Computed values

- 4H-CSi in P63mc, vacancy-Al pair (V_{Si}–Al_{Si}), on the hexagonal site of Si and the quasi-cubic site of Si, net spin 2 μB at charge -1 and 3 μB at charge -2: DFT (r2SCAN) (remark: the same atoms are lower as another defect; the spin is unsure; may be a broken-symmetry spin state; the pair isn't bound at some charges) mass-weighted displacement ΔQ between the charge states (-1/-2) 0.59 amu^½ Å, largest displacement of an atom between the charge states (-1/-2) 0.05 Å
- Ge(111) terminated by one H atom per outermost Ge atom, reaction Ge-H* + ZnEt2 → Ge-ZnEt* + C2H6 (ligand exchange on a hydrogen-ended surface), 1.25 nm² cell: transition-state theory on HSE06-D3(BJ)//r2SCAN+rVV10 (remark: not checked against measurements) log10 of the rate constant of crossing the barrier in s⁻¹ (from the adsorbed state, 300 °C) 3.1, log10 of the rate constant of crossing the barrier in s⁻¹ (from the adsorbed state, 400 °C) 4.6